First-principles data

formula & symmetry & system & method & V/N [Å³/atom] \\
\hline
Ga$_5$AlP$_5$As & Cm & ε$_{biax}$ = -0.5% in the (001) plane & GFN1-xTB (tight binding) & 23.5 \\
BVO$_4$ & I$\bar{4}$ & uniaxial strain ε = +1.6% along [110] & PET-MAD-S 1.6 (machine-learned potential) & 13.7 \\